DFT results

Q: What does GGA-PBE give for an ultrathin sheet of MoSSe?
A: The E_vac − E_CBM is 3.97 eV.

Q: What does DFT-LDA give for monoclinic ordered Hf₀.₂₅Zr₀.₇₅Si [Pm, #6] (remark: doubtful: it includes the strain energy of another functional's geometry)?
A: The ΔEf is -0.99 eV atom⁻¹.

Q: What does PBE+rVV10L give for B2 CoFe (remark: doubtful: it includes the strain energy of another functional's geometry)?
A: The ΔEf is -0.05 eV atom⁻¹.

Q: What does HSE06@PBE give for SnPt3S4Se4 [P2/m]?
A: The calculated Eg (direct) is 1.017 eV.

Task: estimate the DFT-LDA result for trigonal ordered Cd₀.₅Zn₀.₅S [P3m1, #156] (-3.6% [11̄00] uniaxial strain).
Answer: calculated Eg (direct) 1.092 eV

Task: estimate the r²SCAN result for PbSiO3 [Pm-3m].
Answer: Hill shear modulus 132.7 GPa, VRH Young's modulus 333.5 GPa, C11 309.3 GPa, C12 187.3 GPa and C44 221.9 GPa
Experiment gives PbSiO3 (amorphous) a Young's modulus of 44.08 GPa.

Task: estimate the GGA-PBEsol result for B2 MnPd [Pm-3m] (+1% uniaxial strain along [001]).
Answer: mass density 9.491 g cm⁻³, average distance from each atom to its closest neighbor 2.637 Å, minimum first-shell coordination distance d_min of Pd 2.637 Å, maximum distance from Pd to its first-shell neighbors 2.637 Å and mean lateral strain ε_lat -0.748 %

Q: What does r²SCAN give for tetragonal FeNi₉Pt₂ [P4/mmm, #123]?
A: The density of states within about 0.4 eV of the Fermi energy is 1.010 states/eV per atom, the spin polarisation near the Fermi level is -67.26 % and the maximum spin magnetic moment on a single atom is 3.347 μ_B.

Task: estimate the GGA-PBE result for cubic ordered PbZr₀.₅Ti₀.₅O₃ [Fm3̄m, #225] (remark: doubtful: the cell is unstable against strain in DFT).
Answer: longitudinal wave velocity of the polycrystalline aggregate 5.128 km/s, speed of sound (shear waves, polycrystal) 2.060 km/s and Debye temperature from elastic constants 291.6 K

Task: estimate the RPBE result for monoclinic GeS₆SiSn [Cc, #9] (remark: doubtful: it includes the strain energy of another functional's geometry).
Answer: ΔEf -0.33 eV atom⁻¹

Q: What does GGA-PBEsol give for tetragonal HfO₆PbSr₂ [P4/mmm, #123]?
A: The Hill shear modulus is 80.62 GPa, the VRH Young's modulus is 205.1 GPa, the C11 is 305.3 GPa, the C12 is 71.83 GPa and the C13 is 73.90 GPa.

Task: estimate the PET-OMat-S (machine-learned potential) result for HgGaTe2 [R-3m] (remark: without LO-TO splitting).
Answer: maximum zone-center phonon frequency (no LO-TO splitting) 130 1/cm

Task: estimate the Stillinger-Weber (force field) result for trigonal Cd₅HgS₅Se [P31m, #157].
Answer: Hill shear modulus 36.62 GPa, VRH Young's modulus 91.42 GPa, C11 111.9 GPa, C12 37.92 GPa, C13 32.43 GPa and C33 115.4 GPa

Task: estimate the DFT-LDA result for Ni3Pd3Sn2 [Pmm2] (on the lattice of Ni3Cu3Sn2).
Answer: density of states within about 0.2 eV of the Fermi energy 0.467 states/eV per atom

Task: estimate the GGA-PBE result for rhombohedral As₇GaIn₆ [R3m, #160] (biaxial ε∥ = +0.5%, (0001) plane).
Answer: E_strain 0.441 meV per atom and avg. in-plane stress (+ = tension) 0.513 GPa

Q: What does PBE+D3(BJ) give for cubic ClCsO₄?
A: The conduction-band effective mass is 0.57 m_0.